DFT results

PET-OMat-S (machine-learned potential) gives antimony on the sulfur site (Sb_S) (site 2 of 3) in orthorhombic ordered SnS1.5Se0.5 (Imm2, #44) (1 in 12) a substitution energy of 1.5 eV.
SevenNet-l3i5 (machine-learned potential) gives phosphorus on the silicon site (P_Si) (site 8 of 9) in trigonal ordered Ge0.25Si0.75 (P3m1, #156) (1 in 27) a substitution energy of 0.2 eV.